First-principles data

disordered RuO2 layer on Ru(0001), with 3.8 OH per nm² (a model of ruthenium's native oxide) versus amorphous SiO2 with 4.1 OH per nm², initial uptake of tricarbonyl(trimethylenemethane)ruthenium with no inhibitor, 10 Pa precursor partial pressure
functional: transition-state theory on optB88-vdW//r2SCAN+rVV10 (no better than guessing on published processes)
remark: r2SCAN+rVV10 missed its lab check on sticking probabilities; first steps on ideal surfaces, not a film's selectivity; one patch of a glass that a learned potential made; the reference surface relaxed to a lower form; the slab has a lower form; this approach missed its lab check on selectivity; uptake on oxidised Ru may be too low
log10 of the uptake rate on oxidised Ru over that on SiO2 (150 °C): 1.1